Calculated properties

Mo(110), with half a layer of O in threefold hollows (2×1), bis(ethylcyclopentadienyl)ruthenium adsorbed on a full inhibitor layer of butanethiol (bound by BuSH → C4H9S* + ½ H2; 5.0 per nm²), 1.82 nm² cell by optB88-vdW//r²SCAN+rVV10 (remark: not checked against measurements) => adsorption energy of the intact molecule, negative when bound -1.03 eV
bare W(110) surface, reaction SiMe2(tBu)(NMe2) → C8H20NSi* + H* (by C-H scission; SiMe2(tBu)(NMe2) = (tert-butyl)(dimethylamino)dimethylsilane), 1.13 nm² supercell, gas pressure 10 Pa by transition-state theory on optB88-vdW//r²SCAN+rVV10 (remark: r2SCAN+rVV10 missed its lab check on sticking probabilities; assumes that the H is carried off) => lg(r_net / s⁻¹) per site, competing pathways excluded, T = 150 °C 3.9, lg(r_net / s⁻¹) per site, competing pathways excluded, T = 250 °C 2.6, lg(r_net / s⁻¹) per site, competing pathways excluded, T = 350 °C 1.7, lg(r_net / s⁻¹) per site, competing pathways excluded, T = 450 °C 1.0
amorphous HfO2 with 6.7 F per nm², reaction [C4H9S]* + Ru(tmm)(CO)3 → [C4H9S]Ru(tmm)(CO)2* + CO (Ru(tmm)(CO)3 = tricarbonyl(trimethylenemethane)ruthenium) at a full inhibitor layer of butanethiol (bound by BuSH + F* → C4H9S* + HF; 4.2 per nm²), less one molecule per cell,, 1.19 nm² cell, gas at 10 Pa by transition-state theory on r²SCAN+rVV10 (remark: not checked against measurements; an unconfirmed saddle; one patch of a glass that a learned potential made; the slab has a lower form; with estimated vibrations) => log10 of the pre-exponential factor for the reaction from the adsorbed state in s⁻¹ at 250 °C 12.7, log10 of the forward rate constant from the adsorbed state (s⁻¹) at 250 °C -6.5
bare Ru(0001) surface, TiBr4 adsorbed on a full inhibitor layer of (dimethylamino)trimethylsilane (bound by SiMe3(NMe2) → SiC5H14N* + ½ H2; 1.9 per nm²), 1.57 nm² supercell, gas pressure 10 Pa by transition-state theory on rev-vdW-DF2//r²SCAN+rVV10 (remark: not checked against measurements; it binds more strongly between the inhibitors; the adsorbed precursor is ionized, so this holds only at about one per cell; with estimated vibrations) => log10 of the fractional coverage of physisorbed or chemisorbed intact molecules in equilibrium with the gas at 400 °C, not counting reactions -9.1
SiOCH, modeled as methylated amorphous SiO2 with 2.8 Si-CH3 and 1.4 OH per nm², reaction C2H3O2* + N2H4 → AcOH + NHNH2* at a full inhibitor layer of acetic acid (bound by AcOH + OH* → C2H3O2* + H2O; 0.7 per nm²), 1.45 nm² supercell, gas pressure 10 Pa by transition-state theory on ωB97M-V//r²SCAN+rVV10 (remark: r2SCAN+rVV10 missed its lab check on layers' densities and losses; a higher saddle may lie on the way; one patch of a glass that a learned potential made; the slab may have a lower form) => Arrhenius activation energy referenced to the adsorbed state at 250 °C 0.76 eV, log10 of the forward rate constant from the adsorbed state (s⁻¹) at 250 °C 5.3, log10 of the rate constant of the reverse reaction in s⁻¹ at 250 °C 8.5, log10 of the reactive sticking probability at 250 °C -8.6
pristine TiN(100), reaction RuO4 → RuO3* + O* at a full inhibitor layer of 1-hexyne (bound by BuCCH → C6H9* + ½ H2; 5.6 per nm²), less one molecule per cell,, simulation cell cross-section 1.78 nm² by r²SCAN+rVV10 (remark: not checked against measurements; a surface atom is drawn up, over an unknown barrier; its electronic state is in doubt; the inhibitors move aside, over an unknown barrier; the top may be a constrained point on the way into the layer; the top of the way in, as none of the reaction's own was located) => ETS − E(separated reactants) -0.80 eV, ΔETS, inhibited minus uninhibited surface, each at its best site 6.19 eV
bare Cu(100) surface, reaction HfCp(NMe2)3 → Hf(C5H5)(NMe2)2* + NMe2* (HfCp(NMe2)3 = (cyclopentadienyl)tris(dimethylamido)hafnium), 1.01 nm² supercell, gas pressure 10 Pa by transition-state theory on optB88-vdW//r²SCAN+rVV10 (remark: r2SCAN+rVV10 missed its lab check on sticking probabilities; crowded by its periodic images; the adsorbed molecule has a nearly broken bond; the product can fall back, so it assumes a further step that takes 1 s) => lg(r_net / s⁻¹) per site, competing pathways excluded, T = 150 °C -0.2, lg(r_net / s⁻¹) per site, competing pathways excluded, T = 250 °C -2.8, lg(r_net / s⁻¹) per site, competing pathways excluded, T = 350 °C -5.1, lg(r_net / s⁻¹) per site, competing pathways excluded, T = 450 °C -6.7
amorphous WO3 with 4.1 OH per nm² (a model of tungsten's native oxide), H2 adsorbed on a full inhibitor layer of trimethoxy(propyl)silane (bound by Si(nPr)(OMe)3 + H* → SiC5H13O2* + CH4O; 2.0 per nm²), 1.46 nm² cell by transition-state theory on HSE06-D3(BJ)//r²SCAN+rVV10 (remark: r2SCAN+rVV10 missed its lab check on layers' densities and losses; one patch of a glass that a learned potential made) => common logarithm of k_des in s⁻¹ for the molecularly adsorbed species leaving intact at 150 °C 12.8, common logarithm of k_des in s⁻¹ for the molecularly adsorbed species leaving intact at 250 °C 12.8, common logarithm of k_des in s⁻¹ for the molecularly adsorbed species leaving intact at 350 °C 12.8, common logarithm of k_des in s⁻¹ for the molecularly adsorbed species leaving intact at 450 °C 12.7
amorphous Si3N4 bearing 4.3 fluorine atoms and 4.3 NH groups per square nanometer, reaction N-H* + Hf(OtBu)4 → N-Hf(OtBu)3* + tBuOH (Hf(OtBu)4 = tetrakis(tert-butoxo)hafnium), simulation cell cross-section 1.16 nm² by r²SCAN+rVV10 (remark: not checked against measurements; its edge-sharing tetrahedra may be unusually reactive; one patch of a glass that a learned potential made; the slab has a lower form) => final-state energy with products adsorbed, relative to reactants at infinite separation -1.21 eV, ΔE_rxn (separated reactants → separated products) -0.42 eV, E_des of the gaseous product 0.79 eV
Mo native oxide, modeled as a-MoO3 with 4.1 OH/nm², MoCl5 adsorbed on a full inhibitor layer of pyridine (bound by pyridine → C5H4N* + H*; 2.0 per nm²), less one molecule per cell,, simulation cell cross-section 1.46 nm² by transition-state theory on rev-vdW-DF2//r²SCAN+rVV10 (remark: not checked against measurements; its electronic state is in doubt; one patch of a glass that a learned potential made; with estimated vibrations) => activation energy for molecular desorption from the Arrhenius equation at 400 °C 1.55 eV, common logarithm of k_des in s⁻¹ for the molecularly adsorbed species leaving intact at 250 °C 2.9, common logarithm of k_des in s⁻¹ for the molecularly adsorbed species leaving intact at 400 °C 6.3, common logarithm of k_des in s⁻¹ for the molecularly adsorbed species leaving intact at 550 °C 8.4
amorphous Al2O3 surface with an OH density of 7.2 nm⁻², GaCl3 adsorbed on a full inhibitor layer of aniline (bound by aniline + OH* → C6H6N* + H2O; 4.5 per nm²), less one molecule per cell,, simulation cell cross-section 1.11 nm² by transition-state theory on r²SCAN+rVV10 (remark: not checked against measurements; it binds more strongly between the inhibitors; one patch of a glass that a learned potential made; rates may be too high at low temperature; the slab has a lower form; with estimated vibrations) => activation energy for molecular desorption from the Arrhenius equation at 250 °C 1.28 eV, log10 of the frequency factor for molecular desorption in s⁻¹ at 250 °C 18.5, common logarithm of k_des in s⁻¹ for the molecularly adsorbed species leaving intact at 150 °C 3.3, common logarithm of k_des in s⁻¹ for the molecularly adsorbed species leaving intact at 250 °C 6.2, common logarithm of k_des in s⁻¹ for the molecularly adsorbed species leaving intact at 350 °C 8.2
Ge(100)-(2×1):H with one H per dimer atom, reaction Ge-H* + HfCl4 → Ge-Cl* + HfHCl3, simulation cell cross-section 1.28 nm² by r²SCAN+rVV10 (remark: this method missed its lab check on barriers) => activation energy from the adsorbed state 1.24 eV, ETS − E(separated reactants) 0.68 eV
bare Pt(111), reaction [C2H3O2]* + Hf(NMe2)4 → NMe2* + [C2H3O2]Hf(NMe2)3* (Hf(NMe2)4 = tetrakis(dimethylamido)hafnium) at a full inhibitor layer of acetic acid (bound by AcOH → C2H3O2* + ½ H2; 7.2 per nm²), less one molecule per cell,, 1.67 nm² cell, gas at 10 Pa by transition-state theory on optB88-vdW//r²SCAN+rVV10 (remark: not checked against measurements; from a constrained structure, not a true saddle; the final products' energy is unknown; with estimated vibrations) => lg(r_net / s⁻¹) per site, competing pathways excluded, T = 150 °C -32.7, lg(r_net / s⁻¹) per site, competing pathways excluded, T = 250 °C -27.4, lg(r_net / s⁻¹) per site, competing pathways excluded, T = 350 °C -24.0
Si(100)-(2×1), with one H on each dimer atom, reaction Si-H* + MoO2(acac)2 → Si-MoO2(acac)* + Hacac (MoO2(acac)2 = bis(acetylacetonato)dioxomolybdenum), 2.36 nm² cell by rev-vdW-DF2//r²SCAN+rVV10 (remark: not checked against measurements) => final-state energy with products adsorbed, relative to reactants at infinite separation 0.42 eV, ΔE_rxn (separated reactants → separated products) 1.00 eV, E_des of the gaseous product 0.57 eV
Si0.5Ge0.5(100)-2×1 surface with one hydrogen atom bonded to each end of every dimer, reaction Ge-H* + RuCp2 → Ge-Ru(C5H5)* + CpH (RuCp2 = bis(cyclopentadienyl)ruthenium), simulation cell cross-section 1.22 nm² by r²SCAN+rVV10 (remark: one random arrangement of the alloy) => bond distance of the new Ru-Ge bond in the final state 2.30 Å
hydroxylated wurtzite ZnO(0001) (5.6 bridging OH/nm²), reaction O-H* + Ru(EtCp)2 → O-Ru(EtCp)* + EtCpH (Ru(EtCp)2 = bis(ethylcyclopentadienyl)ruthenium) at a full inhibitor layer of aniline (bound by aniline + OH* → C6H6N* + H2O; 4.9 per nm²), simulation cell cross-section 1.44 nm² by optB88-vdW//r²SCAN+rVV10 (remark: not checked against measurements; from a constrained structure, not a true saddle; the polar slab has an unscreened field) => ETS − E(separated reactants) 8.83 eV, activation energy from the adsorbed state 9.81 eV, ΔETS, inhibited minus uninhibited surface, each at its best site 8.23 eV
AlN(0001), with NH2 on three in four of the top Al atoms and NH3 on the rest, carrying the product of Mo(PhEt)2 → Mo(PhEt)* + PhEt, reaction Mo(PhEt)* + H2 → Mo(H2)* + PhEt (with the co-reactant's H-H bond parted), simulation cell cross-section 1.00 nm² by optB88-vdW//r²SCAN+rVV10 (remark: not checked against measurements; a lower path may exist; from a constrained structure, not a true saddle; its electronic state is in doubt; the polar slab has an unscreened field; the precursor's own reaction is doubtful) => activation energy from the adsorbed state 1.18 eV, ETS − E(separated reactants) 1.07 eV
bare Co(0001), reaction Ru(tmm)(CO)3 → Ru(tmm)(CO)2* + CO* (Ru(tmm)(CO)3 = tricarbonyl(trimethylenemethane)ruthenium) at a full inhibitor layer of trimethoxy(propyl)silane (bound by Si(nPr)(OMe)3 → SiC6H15O3* + ½ H2; 1.4 per nm²), 1.47 nm² cell, gas at 10 Pa by transition-state theory on rev-vdW-DF2//r²SCAN+rVV10 (remark: not checked against measurements; from a constrained structure, not a true saddle; the inhibitors move aside, over an unknown barrier; with estimated vibrations) => log10 of the one-way (forward) rate per site in s⁻¹ at 250 °C, with no reverse reaction 4.2